Computed values

Q: What does r²SCAN+U+rVV10 give for Mn₂CuO₆ (space group P-31m)?
A: The shear modulus is 79 GPa and the Young's modulus is 205 GPa.